optB88-vdW//r²SCAN+rVV10 gives the reaction O-H* + Hf(MeCp)2Me2 → O-Hf(MeCp)2Me* + CH4 (Hf(MeCp)2Me2 = dimethylbis(methylcyclopentadienyl)hafnium) at a full inhibitor layer of acetic acid (bound by AcOH + OH* → C2H3O2* + H2O; 3.4 per nm²), less one molecule per cell, on amorphous SiO2 with 4.1 OH per nm² (1.45 nm² cell) (remark: not checked against measurements; one patch of a glass that a learned potential made; the slab has a lower form) a reaction energy (from the separated reactants to the adsorbed products) of -2.71 eV.